First-principles data

Crystal  Symmetry  Case  Functional  Remark  Result  measured
wurtzite CdS  P63mc  (11-20) surface, 6.2 Å film  HSE06@PBE  -  electron affinity 3.83 eV  CdS (P63mc): electron affinity = 4.5 eV
Ti2ZrSnO8  I-4  -  SevenNet-l3i5 (machine-learned potential)  -  volume 11.0 Å³ per atom  -
TiRuGe  P4/nmm  (001) surface, 12.1 Å film  revPBE  -  surface energy 0.84 J/m²  -
Al4TeSeS2  -  neutral vacant Se site (Va_Se) in a sheet, 32-atom cell  HSE06@PBE  doubtful  electron affinity 3.79 eV  -
hexagonal AuAg4In3  P-6m2  Cd substitutional on In (Cd_In) (next to 12 In), 1 in 12  PBEsol  -  substitution energy -0.01 eV  -
monoclinic GeSiO4  P2_1  -  PBEsol  -  energy of formation -2.28 eV per atom  -
ZrNi  -  thin (001)-oriented layer, about 8 Å thick, with Al for the outermost Ni  PBE  -  calculated band gap 0.00 eV  -
HfTiSi4  Amm2  (010) surface, 5.4 Å film  r2SCAN  doubtful  density of states within about 0.2 eV of the Fermi level 0.771 states/eV per atom  -
titania(B)  -  (001) face, 12.5 Å film  PBEsol  -  surface energy 0.55 J/m²  TiO2 (rutile, P42/mnm): mean surface energy = 2.2 J/m² (surface enthalpy)
Ga6N5P  P3m1  C substituting for N (site 2 of 5), 1 in 15  PBEsol  -  density of states within about 0.4 eV of the Fermi level 0.037 states/eV per atom  -
tetragonal ThRu2Ge2  I4/mmm  As substitutional on Ge (As_Ge), 1 in 10  r2SCAN  -  substitution energy -0.37 eV  -
hexagonal TaV2Nb3N6  P-62m  (10-10) face, 8.7 Å film  PBE  -  density of states within about 0.2 eV of the Fermi level 0.665 states/eV per atom  -